Simulation summary

At the rev-vdW-DF2 level, the band of the O-H stretch of hydrogen-bonded OH bonded to two Hf (the lower in wavenumber of 2 such; one mode per cell) at the reacting site after the step O-H* + SiMe3(NMe2) → O-SiMe3* + HNMe2 on hydroxylated monoclinic HfO2(001), with 7.6 bridging OH per nm² (1.1 nm² cell) (remark: such values missed their lab check in r2SCAN+rVV10; the product may have lower forms) shows a harmonic frequency of 3066 1/cm.
According to rev-vdW-DF2, the band of the Ge-H stretch of GeH bonded to Ge and Si (one mode per cell) at the reacting site after the step GeH3* → GeH* + H2(g) (at the two atoms of one dimer (Ge-GeH3 and Ge-H)) on Si(001)-2×1 with adsorbed H on all spectator sites (cell area 2.4 nm²) (remark: the product may have lower forms) has a harmonic frequency of 1706 1/cm.
At the RPBE at r2SCAN's lattice level, the S–P complex (S_{O}–P_{Si}) in α-quartz silicon(IV) oxide (charge -1, C1 symmetry, local vibrational mode: the highest of 2 found about its light atoms, mostly of atoms other than the defect's P, in a phonon gap) (remark: its lab check passed, but had no case like this; further local modes may be missing) shows a harmonic vibrational frequency of 922 1/cm.